First-principles data

r2SCAN meta-GGA run on trigonal Zr₂SbN₂ (P3̄m1), rich: N finished: E_surf for the lowest-energy termination of the most easily formed face in the N-rich limit = 0.49 J/m^2, WF of the most easily formed facet in its most stable termination at the nitrogen-rich chemical potential limit = 5.10 eV
r2SCAN meta-GGA run on Gd5Rh11 (F-43m) finished: volume per atom = 17.6 A^3/atom
r2SCAN meta-GGA run on BeMoN2 (P63mc), interstitial H finished: volume change on inserting one H atom = 3.1 Å³, ΔM_tot of the cell on adding one H atom = 0.00 μB
r2SCAN meta-GGA run on rhombohedral ScBS₃ (R3̄) finished: formation energy from the elements = -1.22 eV/atom
r²SCAN, with faces that a learned potential relaxed and DFT didn't run on monoclinic Zn₉SnS₁₀ (zinc tin sulfide) (C2) finished: E_f (5 nm NP, from slabs relaxed by MLIP, not DFT) = -0.802 eV/atom
r2SCAN meta-GGA run on orthorhombic Ta₂FeGe₆ (tantalum iron germanide) (Immm) finished: largest local moment = 2.29 μB, spontaneous magnetization = 0.15 T, absolute value of the spin polarization at EF = 9 %, ferromagnetic stabilization energy relative to the lowest competing magnetic order = 12 meV per magnetic atom
DFT (PBEsol) run on Y2C (R-3m) finished: largest local moment = 0.04 μB, spontaneous magnetization = 0.07 T, absolute value of the spin polarization at EF = 1 %
r²SCAN+rVV10 run on Sb8O11 (Cm), neutral Sb vacancy, Sb-rich finished: energy of formation = 1.28 eV
r2SCAN meta-GGA run on triclinic Mn₆Fe₄Ge₅Si (P1) finished: formation energy from the elements = -0.15 eV/atom
r2SCAN meta-GGA run on tetragonal SrLa₂Co₂ThO₈ (P4/mmm), (102) face finished: E_surf = 0.97 J/m^2
r2SCAN meta-GGA run on orthorhombic intermetallic Tc₃Co (Pmm2) finished: net magnetic moment μ = 0.01 Bohr magnetons per atom
r2SCAN meta-GGA run on orthorhombic Ba₂NiGe₂ (barium nickel germanide) (Cmmm), (310) face, no spin finished: electron work function = 2.80 eV